DFT results

Crystal  Space group  System  Functional  Remark  Result
hexagonal MoRuP  P-62m  -  WC  doubtful: the average over energy may be far from the value at the Fermi level itself, and can even change the other way  density of states within about 0.2 eV of the Fermi level 0.942 states/eV per atom
Ti2W7  P-3m1  -  DFT (r2SCAN)  -  resistivity from phonons at 300 K (in the basal plane) 8.777 μΩ cm; resistivity from phonons at 300 K (along c) 13.16 μΩ cm; electron-phonon coupling constant λ 0.338; electrons' mean free path at 300 K 9.622 nm
TiF  R-3m  +2% biaxial strain in the (0001) plane, other dimensions held  vdW-DF2  doubtful: the average over energy may be far from the value at the Fermi level itself, and can even change the other way  density of states within about 0.2 eV of the Fermi level 0.417 states/eV per atom; mean Fermi velocity 1.131 10⁵ m/s
orthorhombic BaSrIn<sub>4</sub>S<sub>4</sub>Se<sub>4</sub>  C222  at 4 GPa  hybrid DFT (HSE06)  -  calculated band gap 3.1 eV
orthorhombic Ba<sub>3</sub>Sr  Cmmm  -  hybrid DFT (HSE06)  -  density of states within about 0.2 eV of the Fermi level 1.040 states/eV per atom
Au2In3Sn  P-4m2  -  HISS  -  density of states within about 0.2 eV of the Fermi level 0.307 states/eV per atom
rhombohedral Ba<sub>2</sub>AuO<sub>2</sub>F  R-3m  -  hybrid DFT (HSE06)  -  formation energy -2.4 eV per atom
cubic CaLaPdAu  F-43m  -  r2SCAN-L  -  volume 25 Å³ per atom
TiW6  R-3m  -  DFT (PBEsol)  -  phonon-limited resistivity at 300 K 5 μΩ cm
rhombohedral Ba<sub>2</sub>CuAl<sub>2</sub>  R-3m  -  HSE12  -  volume 34 Å³ per atom
TlSeO3F  P21/m  -  DFT (PBEsol)  -  volume 16 Å³ per atom
cubic NiV  Pm-3m  -  DFT (LDA)  -  density of states within about 0.2 eV of the Fermi level 1.965 states/eV per atom; mean Fermi velocity 2.494 10⁵ m/s; largest spin moment on one atom 0.000 μB
rhombohedral Mg<sub>2</sub>STe  R3m  +1.5% shear strain between [1-100] and [0001]  HISS+SOC  -  calculated smallest direct gap 2.372 eV
rhombohedral CdZn<sub>4</sub>S<sub>3</sub>Te<sub>2</sub>  R3m  -  HISS  -  electron effective mass 0.19 electron masses
Ge7C  Amm2  -  DFT (r2SCAN)  -  density of states within about 0.2 eV of the Fermi level 0.097 states/eV per atom
Mg3ZnO4  C2/m  at 4.5 GPa  DFT (r2SCAN)  -  lattice constant a 9.803 Å; lattice constant b 2.959 Å; lattice constant c 5.121 Å; density 4.593 g/cm³; mean distance to the nearest neighbour 2.082 Å; shortest distance from Mg to its first shell of neighbours 2.073 Å
KRb2VO4  No. 121  at a pressure of 2.5 GPa  DFT (PBEsol)  -  volume 19 Å³ per atom
monoclinic BaOBr  C2/m  -  rVV10  without LO-TO splitting  highest zone-center phonon 726 cm⁻¹
monoclinic Ga<sub>5</sub>P<sub>4</sub>Sb  Cm  -  HSEsol  doubtful  hole mass (harmonic mean over directions) 0.222 m_e
monoclinic Rb<sub>2</sub>CaThO<sub>4</sub>  P2/m  -  DFT (PBEsol)  -  static dielectric constant 14
tetragonal W<sub>2</sub>IrRh  P4/mmm  -  BEEF-vdW  -  lowest optical phonon at the zone centre (negative if imaginary) 110.1 cm⁻¹
trigonal K<sub>6</sub>O<sub>2</sub>S  P-31m  -  DFT (r2SCAN)  -  calculated smallest direct gap 1.175 eV
hexagonal BaAuSn  P-6m2  -  WC  -  volume 29 Å³ per atom
rhombohedral TiSnPtS<sub>6</sub>  R3  +2.4% biaxial strain in the (0001) plane, other dimensions held  rVV10  doubtful: the cells may differ in a second way, such as a distortion that only some of them made, so their differences needn't come from the stated change; without LO-TO splitting  highest zone-center phonon 308 cm⁻¹